Simulation summary

r2SCAN+rVV10 run on film of AuZn(110) on As2Se3(010) finished: shortest interfacial contact distance = 2.71 Å, interface dipole barrier = 0.195 eV
HSE06 with r2SCAN's spin-orbit shift run on PtTeSe on Bi2Se3 finished: theoretical energy gap of Bi2Se3 = 0.915 eV, theoretical energy gap of PtTeSe = 1.13 eV